First-principles data

Within GGA-PBE, FeCo (space group Amm2, No. 38) (under uniaxial strain of -1.5% in the [001] direction, other dimensions fixed) is found to have a mean distance to the closest neighbouring atom of 2.413 Å, a shortest Fe–neighbor distance in the first coordination shell of 2.406 Å and a first-shell Fe bond distance (max.) of 2.457 Å.
Within GGA-PBE, GdNaO2 (space group I4_1/amd, No. 141) ((001) biaxial strain, ε∥ = +3%, ε⊥ = 0) is found to have a mean distance to the closest neighbouring atom of 2.356 Å, a shortest O–neighbor distance in the first coordination shell of 2.331 Å and a first-shell O bond distance (max.) of 2.431 Å.
antiperovskite AlLa3C (sheared by +1.2% between the [110] and [001] axes) was studied in GGA-PBEsol, where its mean distance to the closest neighbouring atom equals 2.777 Å, its shortest C–neighbor distance in the first coordination shell equals 2.567 Å and its first-shell C bond distance (max.) equals 2.567 Å.
Within GGA-PBEsol, Ta2NbN3 (space group Imm2) (+3.6% uniaxial strain along [001], other dimensions held) is found to have a mean distance to the closest neighbouring atom of 2.228 Å, a shortest Nb–neighbor distance in the first coordination shell of 2.234 Å and a first-shell Nb bond distance (max.) of 2.282 Å.